First-principles data

* La3CoZn in C2/m: r2SCAN meta-GGA net magnetization 0.0 Bohr magnetons per atom
* Mn11Fe(PO4)12 in Pm: r2SCAN+U net magnetization 0.0 Bohr magnetons per atom
* orthorhombic K2LiCrSe4 in Fddd, #70: r2SCAN+rVV10 net magnetization 0.1 Bohr magnetons per atom
* orthorhombic V2WGe6 in C222, #21: r2SCAN meta-GGA net magnetization 0.0 Bohr magnetons per atom
* monoclinic NaLi3CrSbO6 in C2, #5: r2SCAN+U net magnetization 0.0 Bohr magnetons per atom
* K2CaEuSb2 in P-4m2: r2SCAN+rVV10 net magnetization 0.0 Bohr magnetons per atom
* monoclinic La5Sb2 in C2/c, #15: r2SCAN+rVV10 net magnetization 0.0 Bohr magnetons per atom
* tetragonal V3Cr2Ni in P4/mmm, #123: r2SCAN meta-GGA net magnetization 0.1 Bohr magnetons per atom
* tetragonal V6Au2CN in P4/mmm, #123: r2SCAN meta-GGA net magnetization 0.0 Bohr magnetons per atom
* orthorhombic LiPbUS4 in Imma, #74: r2SCAN meta-GGA net magnetization 0.0 Bohr magnetons per atom
* tetragonal Ba2CrSnO6 in I4/mmm, #139: r2SCAN+U net magnetization 0.0 Bohr magnetons per atom
* monoclinic CaMnO2Br in C2/m, #12: r2SCAN+U net magnetization 0.0 Bohr magnetons per atom
* orthorhombic GdPdSn in Pnma, #62: r2SCAN meta-GGA net magnetization 0.0 Bohr magnetons per atom
* monoclinic Ag3OF2 in C2/m, #12: r2SCAN meta-GGA net magnetization 0.0 Bohr magnetons per atom
* tetragonal GdYCr2O8 in I-4m2, #119: r2SCAN+U net magnetization 0.8 Bohr magnetons per atom
* triclinic Sc12Ir3Br16 in P-1, #2: r2SCAN+rVV10 net magnetization 0.0 Bohr magnetons per atom